1. HF₂⁻ attack on a ScCl₂(H₂O)-NHSc(OH)₂(H₂O) cluster representing ScN with Sc–N bond rupture in aqueous medium, plus 3 explicit H2O, etchant conc. 1 M, route beginning with attachment of the incoming group to the metal: r2SCAN-D4/SMD//B3LYP-D4 (remark: this method missed its lab check; the change with temperature is unreliable; rough, as its top isn't a saddle; the metal has fewer neighbors than in many solids, so may react far more easily than its film; the metal may hold too few waters; ωB97M-V's barriers on metals are below measured ones; forms with a further bridge, which can be much lower, were left out) log10 k (Eyring, per bond, k in s⁻¹, 80 °C, 1 M etchant) 5.3
2. anatase (TiO₂), yttrium–yttrium complex (Y_Ti–Y_Ti), charge -1, spin 1/2, about C1 symmetry, nucleus: Ti with 6 O at 1.84 to 2.05 Å, 2.05 Å from the atom with the most spin: HSE06 hybrid DFT p-projected spin magnetization within the atom's PAW sphere -0.003 electrons, Nd↑ − Nd↓ in the atom's PAW sphere -0.026 electrons
3. gaseous (CF3)2CHOH, name: hexafluoroisopropanol: binary-encounter-Bethe (BEB) theory on G0W0 levels//ωB97X-D3(BJ) (remark: not checked against measurements) kiz (Maxwellian, Te = 2 eV) 3.6e-17 m³/s, kiz (Maxwellian, Te = 3 eV) 5.6e-16 m³/s, kiz (Maxwellian, Te = 5 eV) 6.4e-15 m³/s, kiz (Maxwellian, Te = 10 eV) 5.3e-14 m³/s
4. the aqueous half-reaction [Cu(C2H4NO2)(H2O)3]⁺ + e⁻ ⇌ [Cu(C2H4NO2)(H2O)] + 2 H2O, ligand, in any protonation state: acetohydroxamate: ωB97M-V/SMD//B3LYP-D4 with no outer waters and a literature proton hydration energy (remark: this method missed its lab check; the method's mean absolute error on like measurements is 0.49 V) standard electrode potential vs SHE 0.20 V
5. Ga-Zn-O in the amorphous phase (Ga:Zn at. ratio 2:1), Zn atom (bonded to 4 O; 2.41 Å from the defect) at an O vacancy holding two H (charge 0; as two H on metals; the missing O was bonded to 2 Ga and 2 Zn; nearest metals Zn at 1.7 Å, Ga at 2.0 Å, Ga at 2.2 Å, Zn at 2.4 Å and Zn at 3.5 Å): r2SCAN meta-GGA (remark: such values missed their lab check; a learned potential made the glass; the sign means little, as η is near 1) ⁶⁷Zn quadrupolar coupling constant C_Q -22.8 MHz, EFG asymmetry parameter η 0.93
6. product complex of the gas-phase protolysis Ru(MeCp)2 + HCl → Ru(MeCp)Cl + MeCpH, singlet; MeCpH: 1-methylcyclopentadiene: r2SCAN-D4//ωB97X-D3(BJ) (remark: not checked against measurements) H(298 K) − ΣH(free reactants, 298 K) 23.7 kJ/mol
7. an As dangling bond (backed by one As, one Ga and one In) with S in place of the As near the interface of Al2O3 on As-terminated In0.5Ga0.5As(001), 1.3 Å into the In0.5Ga0.5As from interface 2, the lower As-terminated (001) face of In0.5Ga0.5As against Al2O3: HISS (remark: one site in one model; a metastable level in HSE06; the same calculation in HSE06 missed its lab check) E(-1/-2) − EV, with EV of In₀.₅Ga₀.₅As 0.80 eV
8. In-Zn-O in the amorphous phase (In:Zn at. ratio 1:3), Zn atom (bonded to 5 O; 3.99 Å from the defect) at interstitial H (charge -1; as H on metal; nearest metals Zn at 1.5 Å, Zn at 1.8 Å, Zn at 2.1 Å, Zn at 2.7 Å and Zn at 3.1 Å): r2SCAN meta-GGA (remark: such values missed their lab check; a learned potential made the glass; usually not the lowest form at this charge; the sign means little, as η is near 1) ⁶⁷Zn quadrupolar coupling constant C_Q 14.7 MHz, EFG asymmetry parameter η 0.90
9. a shorted capacitor of polar (Pca21) ZrO2 (001) between N-ended HfN(111) electrodes, 8 cation planes thick, rock-salt HfN strained to fit the film, abrupt single-domain model, polarization counted from cubic fluorite: PBEsol on r2SCAN+rVV10 geometries (remark: the same calculation in r2SCAN+rVV10 missed its lab check; an electrode reconstructed; includes any change in the interface's bonding) electron barrier with polarization pointing away from the electrode minus that with it pointing toward the electrode -0.15 eV
10. Ga₂O₃ (amorphous), Ga atom (bonded to 5 O at 1.85 to 2.00 Å), pristine structure from quench run 5: HSE06 on r2SCAN geometries (remark: such values missed their lab check; a learned potential made the glass) C_Q (e²qQ/h) of ⁷¹Ga -27.8 MHz
11. InAlP₂ (P-4m2) doped with cadmium to 6.8×10²⁰ cm⁻³ (6.25% of the aluminum sites), ordered alloy, periodically repeated neutral dopants, lattice constants fixed at the undoped r2SCAN values, no SOC: HSE06 on r2SCAN geometries (remark: not checked against measurements) hole–dopant coupling strength (RMS matrix element × cell volume, Δk = 0.55 Å⁻¹, 0.19 eV from the VBM) 71 eV Å³
12. germanium (100) surface in the 2×1 reconstruction with one hydrogen atom at each end of every dimer, etch step (*Ge)2(*GeH)Ge(NH2) + HF(g) → (*Ge)2GeF(NH2) + *GeH2 (HF breaking the Ge-Ge dimer bond), 1.28 nm² surface cell: r2SCAN+rVV10 (remark: this method missed its lab check on barriers; a higher saddle may lie on the way) barrier height ΔE‡ above the adsorbed pre-reaction complex 1.58 eV, relative TS energy (separated reactants = 0) 0.79 eV, reverse barrier 1.40 eV
13. non-crystalline In–Ga–Zn oxide with [In]:[Ga]:[Zn] = 2:1:3, O atom (bonded to 2 In and 1 Ga; 2.81 Å from the defect) at an O vacancy holding one H (charge +1; as H on metal; the missing O was bonded to 2 In and 2 Zn; nearest metals Zn at 2.0 Å, In at 2.3 Å, In at 2.3 Å, Zn at 3.0 Å and Zn at 3.1 Å): LAK on r2SCAN geometries (remark: such values missed their lab check; a learned potential made the glass) ¹⁷O quadrupolar coupling constant C_Q 3.52 MHz
14. clean Mo(110), band of the antisymmetric deformation of CH3 bonded to Pt (mixed with the antisymmetric deformation of CH3 bonded to two Mo and Pt; 2 modes per cell) at the reacting site after the step Pt(MeCp)Me3 → Pt(MeCp)Me2* + Me*, cell area 1.1 nm²: DFT (PBEsol) (remark: not checked against measurements; other bonds also changed, which the equation doesn't show; the product may have lower forms) per-cell infrared absorption intensity for light polarized normal to the surface 0.1 km/mol
15. interstitial O near the interface of orthorhombic Hf0.5Zr0.5O2(100) on amorphous SiO2, 1.3 Å into the amorphous SiO2 from interface 1, bonded to 1 O + 1 Si at charge 0, bonded to 1 Hf + 1 Si at charge -2: HSE06 hybrid DFT (remark: one site in one model) net spin magnetic moment in charge state -1 1 μ_B, O–Si bond length, the shortest bond of the O atom, in charge state -1 1.779 angstrom, partial charge of the oxygen atom from intrinsic atomic orbitals, charge state -1 -0.51 e, Hirshfeld spin on the main spin-bearing atom, O, q = -1 0.78 μ_B
16. zincblende CdS, substitutional tellurium on the sulfur site: r2SCAN with HSE06 band edges highest thermodynamically stable charge state 1 e, lowest stable charge state 0.00 e
17. amorphous In-Ga-Zn oxide (In:Ga:Zn = 2:3:1), nearest metal to an H on metal at an O vacancy holding one H (charge -1; with two electrons trapped on metals): HSE06 ΔSCF on r2SCAN geometries (remark: not checked against measurements; a learned potential made the glass; without the cell's charged background, about 0.2 eV higher per unit of positive charge; most sites may ionize in a larger cell; some sites aren't minima in HSE06; some sites include a lasting rearrangement of the glass; most sites are probably less stable than at charge +1) ΔEB(Ga 2p) relative to the Ga average in the defect-free film (mean of 21 sites where the atom is Ga) -0.20 eV, Ga 2p XPS binding-energy shift from the element's average in the defect-free film (lowest of 21 sites occupied by Ga) -0.73 eV, ΔBE(Ga 2p) relative to the Ga mean in the defect-free film (max of 21 Ga sites) 0.32 eV, ΔEB(Ga 2p) averaged over the 11 sites with a first coordination shell of 3 O and 1 H, measured from the mean Ga value in the film without defects -0.01 eV, ΔEB(Ga 2p) averaged over the 10 sites with a first coordination shell of 4 O and 1 H, measured from the mean Ga value in the film without defects -0.41 eV
18. FeAl (space group Pm-3m), in tension along [100], other stresses relaxed: r2SCAN meta-GGA (remark: a lower, probably false magnetic state was set aside; run without spin, though a magnetic state lies lower at the highest stress; past the first instability in r2SCAN) strain energy at 7.5% tensile strain 34.3 meV per atom, strain energy at 10% tensile strain 58.2 meV per atom, strain energy at 12.5% tensile strain 86.7 meV per atom, strain energy at 15% tensile strain 119.2 meV per atom, strain energy at 17.5% tensile strain 155.4 meV per atom, strain energy at 20% tensile strain 192.7 meV per atom
19. ordered In₀.₂₅Al₀.₇₅P (space group P4̄3m, cubic), boron interstitial defect, ordered alloy, elemental reference states for all atomic chemical potentials: HSE06 hybrid DFT (remark: a lower state may be missing; not checked against measurements) formation energy with the Fermi level at midgap 3.50 eV, favored charge state for the Fermi level at the gap center 1 e, formation energy E_f of the defect with charge +3 for a Fermi level at the top of the valence band 1.40 eV, formation energy E_f of the defect with charge +1 for a Fermi level at the top of the valence band 2.29 eV, formation energy E_f of the defect with charge 0 for a Fermi level at the top of the valence band 4.02 eV, formation energy E_f of the defect with charge -1 for a Fermi level at the top of the valence band 5.91 eV
20. Ga-Zn-O in the amorphous phase (Ga:Zn at. ratio 1:5), O atom (neighbours Zn at 1.93 Å (which has 3 O), Zn at 1.97 Å (4 O), Zn at 2.01 Å (4 O), Zn at 2.02 Å (4 O); 2.79 Å from the defect) at an O vacancy (charge 0; the missing O was bonded to 5 Zn; nearest metals Zn at 1.9 Å, Zn at 2.0 Å, Zn at 2.1 Å, Zn at 2.4 Å and Zn at 2.6 Å), 1 eV broadening, energies calibrated against the measured ZnO peak: r2SCAN with a full core hole (remark: such values missed their lab check; a learned potential made the glass) onset energy of the oxygen K-edge NEXAFS spectrum at the 0.25 Mb level 531.89 eV, center of mass of the O K-edge XAS spectrum between 528 and 548 eV 538.62 eV, X-ray absorption peak energy Ep (O K edge, 1st of 3 peaks) 534.3 eV, O K-edge XAS peak position (peak 2 of 3) 536.4 eV, O K-edge XANES peak position (peak 3 of 3) 545.1 eV
21. O_i near the a-HfO₂/a-InGaZnO₄ interface, 0.7 Å into amorphous InGaZnO₄ from interface 2, bonded to 1 Hf + 1 In + 1 O at charge +1 and to 2 Hf + 1 In at charge -2: TASK (remark: one site in one model; the glass itself may hold the carrier; the same calculation in HSE06 missed its lab check) Et − Ev (+1/0), a-InGaZnO₄ 0.79 eV
22. alpha-Al2O3 (space group R-3c), Ta on Al's site, charge +2: HSE06 (partly with r2SCAN force constants) + T-matrix (remark: not checked against measurements; the defect's scattering is probably a little low; a charged defect's resonance can depend on the cell's size) lowest resonance frequency in phonon scattering from the phase shifts, including broad resonances 3.5 THz
23. otherwise H-terminated diamond(110), reaction BH2* → BH* + H* (decomposition of an adsorbed fragment; the group's H moves to a surface C atom that is bonded to its site) at two bonded surface atoms (C-BH2 and bare C), 1.07 nm² supercell: RPBE//r2SCAN+rVV10 (remark: r2SCAN+rVV10 missed its lab check on barriers; other bonds change too; the surface rearranged as it relaxed) activation energy 1.19 eV, reverse barrier 0.93 eV
24. La-doped HfO₂/SiO₂/Si(001), O vacancy with added H (charge +1; at the SiO2/HfO2 interface nearest the channel's upper face; nearest its centre are H at 0.0 Å, Si at 1.5 Å and O at 2.5 Å) in a stack: PBEsol on HSE06 geometries (remark: atoms' shifts narrowly missed their lab check; one small model of the interface; includes a wider rearrangement of the stack; atoms move off their sites) initial-state O 1s XPS shift produced by the defect at a single atomic site 3.5 Å from its center 0.12 eV, initial-state O 1s BE shift due to the defect for the atom with the lower of 2 distinct values 3.7 Å from its center -1.69 eV, defect-induced chemical shift of the oxygen 1s binding energy (initial state, one atom, higher-valued of 2 environments at 3.7 Å from the defect centre) 0.23 eV, initial-state Si 2p XPS shift produced by the defect at a single atomic site 3.7 Å from its center 0.25 eV
25. wurtzite ZnO (space group P63mc), interstitial B, charge +3, no free-carrier scattering, 1e20 defects/cm³: HSE06 (partly with r2SCAN force constants) + T-matrix and Boltzmann transport (remark: the same calculation in r2SCAN missed its lab check on dopants that give free carriers; the defect's scattering is probably a little low; rough, as an atom is too loosely held to be harmonic) mean inverse phonon lifetime at 1.5 THz from defect-induced force-constant changes alone 84 ns⁻¹, mean inverse phonon lifetime at 2 THz from defect-induced force-constant changes alone 110 ns⁻¹, mean inverse phonon lifetime at 3 THz from defect-induced force-constant changes alone 140 ns⁻¹, mean inverse phonon lifetime at 4 THz from defect-induced force-constant changes alone 150 ns⁻¹
26. Si-Si bond cleavage in Si(SiH₃)F₂-SiH₃ (a cluster model of silicon) by OH⁻ in aqueous solution, extra explicit waters: 4, etchant: 1 M, mechanism: associative: ωB97M-V/SMD//B3LYP-D4 (remark: this method missed its lab check) gas-phase electronic contribution to ΔG‡ at 25 °C 41.0 kJ/mol, implicit solvation term in ΔG‡ (25 °C) 11.0 kJ/mol, zero-point correction to the Gibbs free energy barrier at 25 °C -6.2 kJ/mol, thermal enthalpy term in the activation free energy at 25 °C 0.2 kJ/mol, activation entropy term −TΔS‡ at 25 °C -3.6 kJ/mol
27. non-crystalline In–Ga–Zn oxide with [In]:[Ga]:[Zn] = 1:3:2, O atom (neighbours Zn at 1.93 Å (which has 4 O), Zn at 1.96 Å (4 O), Ga at 2.00 Å (5 O), Ga at 2.08 Å (5 O); 2.51 Å from the defect) at interstitial H (charge -1; as H on metal; nearest metals Ga at 1.6 Å, Zn at 2.3 Å, Zn at 2.4 Å, Ga at 2.7 Å and Zn at 3.1 Å): r2SCAN meta-GGA (remark: such values missed their lab check; a learned potential made the glass; usually not the lowest form at this charge) ¹⁷O quadrupolar coupling constant C_Q 2.29 MHz, EFG asymmetry parameter η 0.78
28. Ta (space group Im3̄m, cubic), randomly placed Sn atoms on Ta sites, c = 6.0/100 per lattice site: DFT (PBEsol) typical Sn–Sn nearest-neighbor distance 3.73 angstrom, typical dNN(Sn→Ta) 2.87 angstrom, typical Ta–Ta nearest-neighbor distance 2.80 angstrom
29. aqueous cleavage of the Si-O bond of SiF-O at a corner of the cube Si8O12, whose other corners bear H (a cluster model of SiO2) by F⁻, extra explicit waters: 3, etchant: 1 M, mechanism: associative: r2SCAN-D4/SMD//B3LYP-D4 (remark: this method missed its lab check) Gibbs free energy barrier at 25 °C (largest rise from the reactants or any preceding minimum) 58.3 kJ/mol, log10 k (Eyring, per bond, k in s⁻¹, 25 °C, 1 M etchant) 2.6
30. In-Zn-O in the amorphous phase (In:Zn at. ratio 1:1), In atom (bonded to 5 O and 1 H; to 6 O without the defect; 2.07 Å from the defect) at an O vacancy holding one H (charge -1; as H on metal; the missing O was bonded to 3 In; nearest metals In at 2.1 Å, In at 2.2 Å, In at 2.3 Å, Zn at 3.1 Å and Zn at 3.2 Å): LAK on r2SCAN geometries (remark: such values missed their lab check, which had only other elements; a learned potential made the glass; it may ionize in a larger cell; metals trap two of the electrons, and in HSE06 such forms are almost never as stable as charge +1; the sign means little, as η is near 1) indium-115 quadrupolar coupling C_Q -120 MHz
31. Mg and Zr co-doped wurtzite GaN (8.33% and 8.33% of cation sites, respectively), (0001) thin film, in-plane biaxial strain -2%, one Ga₄₀Mg₄Zr₄N₄₈ quasirandom supercell, homogeneous ferroelectric switching along the path through the planar h-BN-like configuration: HSE06 on r2SCAN+rVV10 geometries (remark: not checked against measurements) energy barrier to polarisation reversal, ΔEb 537.8 meV per formula unit
32. wurtzite-phase Al₀.₈₆Sc₀.₁₄N (0001) layer between two grounded Ta-terminated TaN (111) contacts, thickness = 8 cation planes, lower-concentration cation in ordered zigzag chains, misfit strain applied to the rock-salt TaN electrodes, abrupt interfaces and a single domain assumed: LDA on r2SCAN+rVV10 geometries (remark: not checked against measurements; an electrode reconstructed) out-of-plane electric field in the film (negative when opposite to the polarization) 0.9 MV/cm